Simulation summary

amorphous SiO<sub>2</sub> (OH/Si = 1/6, modeled as Si<sub>36</sub>O<sub>75</sub>H<sub>6</sub>), reaction Si-O + CH3OH → Si-OCH3 + H-O of one molecule with one Si-O bond, at one 1.61 Å bond picked for a low product, with the attacked Si bonded to 4 O, and the leaving O to 2 Si at an angle of 141° to the bond; r2SCAN+rVV10 (remark: the glass is a bond-switching model); ZPVE contribution to the reactant-complex energy (w.r.t. the infinitely separated molecule and glass): 0.09 eV; ZPE correction to the barrier measured from the separated reactants (free gas and empty glass): -0.04 eV; change in zero-point energy on reaction (from the free molecule and the empty glass): 0.06 eV
MeCp/Rh(100) adlayer, 1.82 nm² cell; rev-vdW-DF2 (remark: a forced packing, past saturation); WF at 3.3 per nm²: 3.70 eV; mean Bader partial charge summed over each adsorbate, at 3.3 adsorbates per square nanometer: -0.30 e
dimethylamine, (CH3)2NH, on the bare Nb (110) face, coverage 0.81 per nm², intact; r2SCAN+rVV10; surface preparation energy (distortion to the adsorption geometry): 0.19 eV; E<sub>def</sub>(adsorbate): 0.03 eV; interaction energy between the deformed adsorbate and the deformed surface: -1.51 eV; non-local dispersion part of the adsorption energy: -0.30 eV
bare NiSi(010), in the setting Pnma, whose b is the shortest axis, recoil ejection of Ni from the surface, kick along the outward normal to the Ni atom, which has 3 Ni-Ni and 4 Ni-Si bonds to the surface and lies 0.03 Å below the highest atom, 1.13 nm² cell at 0 K, one trajectory after a recoil of 7.637 eV; r2SCAN molecular dynamics; F<sub>restoring</sub> on Ni at t = 10.31 fs: 2.26 eV/Å; F<sub>restoring</sub> on Ni at t = 22.11 fs: 2.77 eV/Å; F<sub>restoring</sub> on Ni at t = 35.45 fs: 2.08 eV/Å; F<sub>restoring</sub> on Ni at t = 47.94 fs: 1.98 eV/Å; F<sub>restoring</sub> on Ni at t = 65.15 fs: 1.85 eV/Å; F<sub>restoring</sub> on Ni at t = 86.06 fs: 1.52 eV/Å
GaF<sub>3</sub>(01-12) carrying one additional GaF<sub>3</sub> formula unit, reaction Ga(HCOO)2* + F* → GaF(HCOO)2(g) at the added Ga atom (originally bonded to 6 F), 2.01 nm² cell; r2SCAN+rVV10 (remark: not checked against measurements; a state may be metastable); E<sub>des</sub> of the etch product: 3.65 eV
HZO [Pc], substitutional Au on the Hf site, polar orthorhombic phase, Hf and Zr in alternate (001) planes, charge -2, spin 1/2, about C1 symmetry, nucleus: Zr with 7 O at 2.05 to 2.23 Å, 3.44 Å from the atom with the most spin; DD-PBE0 on HSE06 geometries (remark: not checked against measurements); C<sub>Q</sub>(⁹¹Zr): -21.2 MHz
tetragonal (P42/nmc) Hf0.5Zr0.5O2 with La on 6.25% of the cation sites, compensating vacancies on 1.56% of the O sites and uncompensated vacancies on 3.12% of the O sites, stress-free, one quasi-random Hf15Zr15La2O61 cell; r2SCAN+rVV10 (remark: the tetragonal cell is distorted, and is tetragonal only on average); mean bond distance of La to its bonded neighbours: 2.427 angstrom; mean bond distance of Hf to its bonded neighbours: 2.128 angstrom; mean bond distance of Zr to its bonded neighbours: 2.156 angstrom
orthorhombic dimolybdenum carbide [Pbcn], substitutional Cr on the Mo site; PBEsol on r2SCAN geometries; μ(Cr): 0 μB
4H-SiC(000-1), with one H on each top C atom, after replacing 12.2 H per nm² by Br, reaction H(surface) + HBr(g) → Br(surface) + H2(g), 0.98 nm² cell; r2SCAN+rVV10 (remark: this method missed its lab check on metals; a rebuilt layer, which a real surface needn't reach; on the hexagonally stacked one of this polytype's two terraces); cumulative average reaction energy up to this coverage, starting from zero: 1.36 eV; coverage-averaged reaction energy, 9.2 nm⁻² → this coverage: 1.49 eV
Ru(0001)-p(2×2)-O (θ = 1/4, hcp sites), surface Ru atom (bonded to H and 9 Ru; 1.2 Å below the adsorbate-free surface's top heavy atom; one of 3 alike) beside intact adsorbed Hf(NEt2)4, coverage 0.57 per nm²; RPBE ΔSCF on r2SCAN+rVV10 geometries (remark: its lab check passed, but had no case like this); Ru 3d5/2 BE (vs. E<sub>F</sub>, one-point calibration to experiment): 279.60 eV; Ru 3d5/2 relative binding energy (substrate line set to zero): -0.40 eV
[Ru(SO<sub>4</sub>)<sub>2</sub>(OH)(H<sub>2</sub>O)<sub>3</sub>]2− in water, octahedral, doublet, ligand bound by 2 sulfuryl O; ligand, in any protonation state: sulfate; B3LYP-D4/C-PCM with no outer waters; distance from the most positive H to its bonded O atom: 0.972 angstrom; ZPE: 331.6 kJ mol⁻¹; co-ordination number of the ruthenium centre: 6
rutile-phase GeO2 (space group P42/mnm) with 6.25% of the Ge atoms replaced by Ce (2.2×10²¹ cm⁻³), periodic array of neutral dopants, undoped r2SCAN lattice, site symmetry mmm, no SOC; r2SCAN meta-GGA (remark: not checked against measurements; another form is close in energy, and other methods may prefer it); theoretical average in-gap impurity band energy relative to the VBM: 2.68 eV; theoretical E<sub>bottom</sub>(in-gap impurity band) − E<sub>V</sub>: 2.68 eV; theoretical upper limit of the impurity-induced band of gap states above the valence band maximum (VBM): 2.68 eV; occupancy of the in-gap impurity band: 0.0 %; Ce site-projected character of the impurity band (IB) within the bandgap: 99 %; total projected weight of the in-gap impurity states on Ce's neighbors: 0.0 %